DFT results

Co substituting for Cu in stannite Cu2CdSiTe4 in I-42m (1 in 8) was studied in HSE06 (remark: doubtful), where its theoretical widest gap near the Fermi level equals 0.603 eV.
Within HSE06, InAlPAs in P-4m2 is found to have a theoretical widest gap near the Fermi level of 1.959 eV and a theoretical gap between filled and empty levels of 1.959 eV.
Within GGA-PBEsol, the orthorhombic GdSeO₃Cl (010) surface in Pnma (10.5 Å thick) is found to have an electron affinity of 4.22 eV.
Within PBEsol+DMFT, As incorporated on the Sb sublattice in hexagonal Hf₃Ti₇Ga₃Sb₃ in P6̄2m (1 in every 6 substituted) is found to have a largest lasting moment of a d shell in the paramagnet of 0.234 μB and a largest instantaneous moment of a d shell of 1.657 μB.